Within r²SCAN with HSE06 band edges, the point defect V_Ge in MgGe2O5 in P-1 (Wyckoff position 2i (0.31, 0.68, 0.76), at the chemical potential limit that most favours the defect) (remark: further charges may be stable) is found to have a defect formation energy at mid-gap of 5.84 eV. Within PBE0, the point defect La_Hf in hafnon (HfSiO4) is found to have a (+1/0) charge transition level above the VBM of 0.71 eV and an acceptor ionization energy (0/-1) of 0.90 eV. Within r²SCAN+rVV10 with HSE06 band edges, the point defect P_Se in As2Se3 in P-1 (Wyckoff position 2i (0.23, 0.38, 0.24)) is found to have a zero-phonon line for electron capture in charge state 0 of 1.05 eV, an E_rel (e⁻ capture at q = 0) of 0.41 eV, a ⟨ħω⟩ (e⁻ capture, initial q = 0) of 15 meV, a Huang–Rhys factor (lower bound) for electron capture in the 0 charge state of 27.7, a classical ΔEb for nonradiative electron capture at charge 0 of 0.25 eV and an Eem (radiative e⁻ capture, initial charge 0) of 0.64 eV. Within HSE06, a (01-11)-oriented GaSrGeH surface in P3m1 (outermost layer Ga, subsurface Sr, from the bulk band edges) is found to have a CBM depth below vacuum of 3.00 eV. Within HSE06, a (10-11)-oriented AgCSO3F3 surface in R-3 (outermost layer F, subsurface O (out of AgO), F, C (out of CF), S, O, F (out of CF), O, Ag (out of AgO) and F, from the bulk band edges) is found to have a valence band maximum below the vacuum level of 9.36 eV. The point defect V_O (q = 0) in NiLaO3 in R-3c (O-rich regime) was studied in r²SCAN+U, where its formation energy before relaxation equals 2.87 eV and its Δμ_tot equals 2 μB. Within r²SCAN+rVV10 with HSE06 band edges, the point defect Fe_Zn in ZnHg3S4 in P-43m (at the chemical potential limit most favorable to the defect) is found to have a defect formation energy at mid-gap of -0.13 eV. Within HSE06, the point defect P_Si in moganite (SiO2) in C2/c (8f site at (0.17, 0.25, 0.15)) is found to have a (+1/-1) charge transition level above the VBM of 6.10 eV and a (+1/-1) charge transition level below the CBM of 1.67 eV. Within r2SCAN, a (10-11)-oriented Zn3Cu6As4S12 surface in R3 (outermost layer S, subsurface Cu and Zn, from the bulk band edges) is found to have a CBM depth below vacuum of 4.98 eV. Within HSE06, a (110)-oriented Al2Ag2TeSe3 surface in C2 (outermost layer Ag, subsurface Se, from the bulk band edges) is found to have a valence band maximum below the vacuum level of 6.06 eV. Within r2SCAN, an isolated Si impurity in Zr3Te in I-4 (remark: it replaces Te; with a chemical potential of -2.31 eV for the replaced atom) is found to have a dissolution energy from the elemental solute of -2.45 eV. Within r2SCAN, the (100) surface of Ti3Zn3N in Fd-3m (ending in Ti over 2 Zn) is found to have a WF of 4.13 eV.